DFT results

Task: estimate the DFT-PBEsol result for Li₂BiSbO₄ (space group P2/m).
Answer: electron effective mass 0.38 electron masses

Task: estimate the DFT-PBEsol result for ZnAlSbTe (space group R3m).
Answer: electron effective mass 0.11 electron masses

Q: What does DFT-PBEsol give for ordered Cs₀.₅Rb₀.₂₅K₀.₂₅I (space group Cmmm)?
A: The electron effective mass is 0.34 electron masses.

Task: estimate the DFT-HSE06 result for K2TeBr4 (space group I4/mmm).
Answer: electron effective mass 0.57 electron masses

Task: estimate the mBJ result for Cs₂AgRhF₆ (space group Fm-3m).
Answer: electron effective mass 1.61 electron masses

Task: estimate the DFT-PBEsol result for MnAlSn (space group I4mm) (remark: doubtful: the gap is so narrow that the bands may be inverted).
Answer: electron effective mass 0.93 electron masses

Task: estimate the LDA (VWN) result for MgGeN₂ (space group P3m1) (remark: doubtful: the gap is so narrow that the bands may be inverted).
Answer: electron effective mass 0.12 electron masses

Task: estimate the AM05 result for RbLiGeF₆ (space group P312).
Answer: electron effective mass 0.70 electron masses

Q: What does DFT-r2SCAN give for Mg3HgSSe3 (space group Amm2)?
A: The electron effective mass is 0.18 electron masses.

Q: What does DFT-r2SCAN give for ordered Na₂AgBr₂.₅Cl₀.₅ (space group Cmmm)?
A: The electron effective mass is 0.34 electron masses.

Task: estimate the r2SCAN+D3(BJ) result for Rb2CdF2Br2 (space group I4/mmm).
Answer: electron effective mass 0.44 electron masses

Task: estimate the DFT-PBEsol result for CaH₄S₂Br₂ (space group C2/m).
Answer: electron effective mass 0.78 electron masses